{"formula": "hydroxylated m-HfO2(-111) with terminal and bridging OH coverages of 2.3 and 2.3 nm⁻²", "case": "Se atom (bonded to 2 H, and to Hf of the surface) of intact adsorbed H2Se, adsorbed at a surface density of 0.76 × 10¹⁴ per cm²", "xc": "r2SCAN ΔSCF on r2SCAN+rVV10 geometries", "remark": "not checked against measurements; at best metastable, as a reacted form is lower", "ΔBE(Se 3d5/2) vs. gas-phase H2Se (reference Se bonded to 2 H) [eV]": -0.90, "Se 3d5/2 BE shift, initial-state part (reference: Se bonded to 2 H in gas-phase H2Se) [eV]": 0.73, "core-hole screening part of the Se 3d5/2 CLS relative to Se coordinated to 2 H in an isolated H2Se molecule [eV]": -1.63}